Calculated properties

Task: estimate the GGA-PBEsol result for a neutral Ta-on-Nb antisite (site 2 of 2) in TaNb3N4 [C2] (32-atom cell, from the pure elements).
Answer: formation energy E_f 0.00 eV

Task: estimate the SevenNet-l3i5 (machine-learned potential) result for neutral interstitial aluminum (Al(i)) in chalcopyrite copper aluminum diselenide (supercell size: 32 atoms, reference: pure elements).
Answer: formation energy E_f 2.24 eV

Q: What does SevenNet-0 (machine-learned potential) give for a neutral Al vacancy in GaAlP2 [I-42d] (32-atom cell, from the pure elements)?
A: The formation energy E_f is 3.35 eV.

Q: What does GGA-PBE give for a neutral P vacancy (next to 2 Al and 2 Ga) in InGaAlP3 [Imm2] (30-atom cell, from the pure elements) (remark: doubtful: it includes the strain energy of another functional's geometry)?
A: The formation energy E_f is 3.55 eV.

Task: estimate the GGA-PBEsol result for a neutral gallium-on-phosphorus antisite defect (Ga(P)) in zinc blende gallium phosphide (32-atom supercell, P-rich conditions).
Answer: formation energy E_f 3.50 eV

Q: What does GGA-PBE give for a neutral aluminum vacancy (V(Al)) (site 4 of 4) in Al4HfZrC5 [R3m] (supercell size: 33 atoms, reference: pure elements)?
A: The formation energy E_f is 5.59 eV.

Q: What does DFT-LDA give for a neutral tin-on-germanium antisite defect (Sn(Ge)) (site 5 of 6) in ordered Sn0.25Ge0.75 [P3m1] (32-atom supercell, Ge-rich conditions)?
A: The formation energy E_f is -0.25 eV.

Task: estimate the SevenNet-0+D3(BJ) (machine-learned potential) result for a neutral tellurium vacancy (V(Te)) (next to 3 Ga) in ordered In0.5Ga0.5Se0.5Te0.5 [P3m1] (supercell size: 32 atoms, reference: pure elements).
Answer: formation energy E_f 1.83 eV